* Ca3RhSi3 (space group Cmcm): r²SCAN cell volume per atom 21.0 A^3/atom
* Ba₁₁Sr₃ (space group Immm): r²SCAN cell volume per atom 65.2 A^3/atom